AsSbSeTe2 (R3m) | PBE+D3(BJ) | lowest optical-branch frequency at the BZ center (negative for an imaginary mode) 51.53 cm-1